Computed values

Q: What does PBEsol give for TeSe [Fm-3m]?
A: The B_0 is 70 GPa.

Task: estimate the r²SCAN result for Al6NAs5 [R3].
Answer: B_0 87 GPa

Q: What does PBEsol give for Sc2Ni2Ge3 [Cmcm]?
A: The B_0 is 128 GPa.

Task: estimate the PBEsol result for RbIrS2 [P63/mmc].
Answer: B_0 77 GPa

Q: What does MACE-MPA-0 (machine-learned potential) give for intermetallic PdNi5 [C2/m]?
A: The B_0 is 201 GPa.

Task: estimate the PET-OMat-S (machine-learned potential) result for ferric antimonate [I41md].
Answer: B_0 175 GPa

Q: What does PBEsol give for Ba2CoCuN [P4/mmm]?
A: The B_0 is 64 GPa.

Q: What does SevenNet-l3i5 (machine-learned potential) give for AgCu2PbSe4 [I-42m]?
A: The B_0 is 52 GPa.

Q: What does HSE06 give for intermetallic V2WFe [Fm-3m]?
A: The B_0 is 252 GPa.

Q: What does PET-OMat-S (machine-learned potential) give for NaGaAs (sodium gallium arsenide) [C2/m]?
A: The B_0 is 31 GPa.

Task: estimate the r²SCAN+D3(BJ) result for CdAsI [P21/m].
Answer: B_0 21 GPa

Q: What does MACE-MPA-0 (machine-learned potential) give for ZnHg3S2Se2 [P3m1]?
A: The B_0 is 44 GPa.

Task: estimate the EAM (force field) result for intermetallic CoPdNi4 [Pm].
Answer: B_0 168 GPa

Q: What does PET-OMAD-S (machine-learned potential) give for ZnCu2In2S5 (zinc copper indium sulfide) [P1]?
A: The B_0 is 72 GPa.

Q: What does PBEsol give for Mg2Co2Pb [P4/mbm]?
A: The B_0 is 86 GPa.

Q: What does PBEsol give for Sr2Ti2P2OF2 [I4/mmm]?
A: The B_0 is 88 GPa.